Computed values

Task: estimate the DFT-r2SCAN result for Ba2Sr7 (P-3m1, no. 164).
Answer: density of states within about 0.2 eV of the Fermi level 1.406 states/eV per atom

Q: What does HISS give for the (110) surface plane of Pt2SrZr (P4/mmm, no. 123) (slab thickness = 4.8 Å)?
A: The work function is 2.92 eV.

Task: estimate the DFT-r2SCAN result for a neutral Pd antisite on the Fe site in FeMnNi3Pd3 (P4mm, no. 99) (32-atom supercell).
Answer: density of states within about 0.4 eV of the Fermi level 0.658 states/eV per atom, spin polarisation near the Fermi level -52.73 %, net spin moment of the cell 37.9 μB and largest spin moment on one atom 4.112 μB

Q: What does DFT-HSE06 give for the (010) surface plane of CaNb2O6 (C2/m, no. 12) (slab thickness = 7.6 Å)?
A: The ionization energy is 7.63 eV.

Q: What does DFT-HSE06 give for Ir2Si2Tb (I4/mmm, no. 139)?
A: The density of states within about 0.2 eV of the Fermi level is 0.241 states/eV per atom, the spin polarisation near the Fermi level is 10.37 % and the largest spin moment on one atom is 6.073 μB.
Experiment gives it an ordered moment of 8.1 μB (I, for Tb).

Q: What does HISS give for the (110) surface plane of MgS2Zn (I-42d, no. 122) (slab thickness = 3.9 Å)?
A: The calculated band gap is 4.66 eV.

Task: estimate the BEEF-vdW result for 6H-BaO3Ru (remark: doubtful: it includes the strain energy of another functional's geometry).
Answer: energy of formation -1.85 eV/atom

Q: What does DFT-HSE06 give for the (11-20) surface of Cd3HgS2Te2 (P3m1) (8.7 Å film)?
A: The calculated band gap is 2.07 eV.